Computed values

Task: estimate the DFT (r2SCAN) result for In at the Σ5 (310)[001] symmetric tilt grain boundary in bcc Mo (substituting on the most compressed Mo site, one solute atom per 0.78 nm²) (remark: this method missed its lab check).
Answer: dopant or impurity segregation energy, bulk Mo substitutional site as zero (negative if trapped) 0.07 eV

Task: estimate the r²SCAN-D4/SMD//B3LYP-D4 result for the aqueous cleavage of the Si-Ge bond of SiH-Ge at a corner of a ten-atom cage cut from silicon and capped with H, as on a (111) face, with Si elsewhere (a cluster model of SiGe) by OH⁻ (3 further explicit waters, etchant at 1 mol/L, an alternative to the lowest path found, associative path) (remark: this method missed its lab check; rough, as a constrained structure stands in for a saddle; ωB97M-V's barriers for Ge and SiGe are far above those from measured etch rates).
Answer: largest free energy barrier at 25 °C measured from the reactants or any preceding minimum 53.8 kJ mol⁻¹